Computed values

Compound	System	Functional	Remark	Bader charge on Rh in the ground state [e]	Bader charge of Rh with the core hole (hole charge included) [e]	Initial-state Rh 3d5/2 CLS range over like atoms (max − min) [eV]
bare Rh(111)	surface Rh atom (bonded to 9 Rh, and to C of the adsorbate; 0.1 Å above the adsorbate-free surface's top heavy atom; one of 5 alike) beside the adsorbed product of the step W(CO)5* → W(CO)4* + CO* (earlier: W(CO)6 dissociates at its bond to CO), coverage 1.01 per nm²	r2SCAN on r2SCAN+rVV10 geometries	the product may have lower forms	0.06	-0.07	0.15